DFT results

Ru3RhCo3(11-20) slab (R3m), 5.2 Å thick film
functional: r2SCAN meta-GGA
remark: doubtful
work function: 4.50 eV

TiPd2(001) slab (I4/mmm), 8.6 Å thick film
functional: r2SCAN meta-GGA
work function: 4.63 eV

V2Al3(001) slab (P4132), 6.6 Å thick film
functional: DFT-LDA
work function: 4.11 eV

Nb2VSe4 (C2/m), (010) surface, 8.6 Å film
functional: HSE06 hybrid DFT
remark: not the ground state
work function: 4.62 eV

Mg2Rh2Si(100) slab (P4/mbm), 12.1 Å thick film
functional: r2SCAN meta-GGA
work function: 3.71 eV

Ti2InN(10-10) slab (P63/mmc), 7.9 Å thick film
functional: HISS
work function: 3.76 eV

Sc6RuCo(100) slab (I4/mmm), 6.7 Å thick film
functional: DFT (PBEsol)
work function: 3.54 eV

ScZr2Ni2(100) slab (P4/mbm), 7.3 Å thick film
functional: DFT-LDA
work function: 4.00 eV

Mg4Pt2GaGe, film with its surfaces parallel to the (11-20) planes, roughly 11 angstroms thick, using the ordered phase's crystallographic axes, outermost magnesium atoms replaced by cadmium
functional: HSE06 hybrid DFT
work function: 4.45 eV

Nb2CSe2 (R-3m), two-dimensional (2D) nanosheet, 3L
functional: r2SCAN+D3(BJ)
remark: doubtful: the differences between the cells may be largely numerical noise or rounding
work function: 5.17 eV

W2MoGe2Si4(110) slab (I4mm), 6.9 Å thick film
functional: DFT (PBEsol)
work function: 4.38 eV

Rb2NaP(10-10) slab (P63/mmc), 13.7 Å thick film
functional: DFT (PBEsol)
work function: 2.30 eV

AgAl3(001) slab (Pmmn), 11.1 Å thick film
functional: v2-sregTM
remark: doubtful
work function: 4.14 eV

LaSb2(100) slab (P4/nmm), 9.0 Å thick film
functional: DFT-LDA
work function: 3.44 eV

SrTaIr(100) slab (P4/nmm), 9.0 Å thick film
functional: MVS
work function: 3.23 eV

BaAuSn3(100) slab (I4mm), 7.5 Å thick film
functional: DFT-LDA
work function: 3.71 eV

Ti3ZnAl(010) slab (Cmcm), 10.3 Å thick film
functional: DFT-LDA
work function: 4.33 eV

Hf2CuGe2(001) slab (C2/m), 8.6 Å thick film
functional: r2SCAN meta-GGA
work function: 3.89 eV

CePtIn (P-62m), (10-10) surface, 19.5 Å film
functional: DFT (PBEsol)
work function: 3.06 eV

Sc4PdGa3(110) slab (P4/mmm), 11.7 Å thick film
functional: HSE12
remark: doubtful: the k-mesh, or the interpolation on it, may be too coarse
work function: 3.92 eV

HfMo2N3 (P6322), (10-10) surface, 8.7 Å film
functional: r2SCAN+SOC
remark: doubtful: the differences between the cells may be largely numerical noise or rounding
work function: 3.38 eV

TaNi3, (0001) film, about 13 Å thick
functional: DFT-LDA
work function: 5.26 eV

NiAgCu2(11-20) slab (R3m), 3.9 Å thick film
functional: HSE06 hybrid DFT
remark: doubtful
work function: 4.16 eV

FeIrCo4(110) slab (Pmmm), 4.1 Å thick film
functional: HSEsol
remark: not the ground state; doubtful
work function: 4.93 eV

Ti2MoAl (P4/mmm), (110) surface, 11.4 Å film
functional: DFT (PBEsol)
work function: 4.57 eV

IrPdZnSn(100) slab (I-4m2), 6.2 Å thick film
functional: r2SCAN+SOC
work function: 4.54 eV

Mg4GaSn5(110) slab (P4/mmm), 7.1 Å thick film
functional: r2SCAN meta-GGA
work function: 4.03 eV

YHfSb, film with its surfaces parallel to the (100) planes, roughly 8 angstroms thick, using the ordered phase's crystallographic axes, outermost yttrium atoms replaced by lutetium
functional: DFT (PBEsol)
work function: 3.91 eV

Sn4S5(001) slab (I4/m), 8.3 Å thick film
functional: r2SCAN meta-GGA
work function: 4.68 eV

LaZnSi(110) slab (I41md), 6.0 Å thick film
functional: DFT (PBEsol)
work function: 3.46 eV

WRuNiSi3(11-20) slab (R3m), 7.8 Å thick film
functional: r2SCAN+rVV10
work function: 4.86 eV

InSb2Te4, neutral In vacancy in a sheet, 28-atom host supercell
functional: HSE06 hybrid DFT
work function: 4.50 eV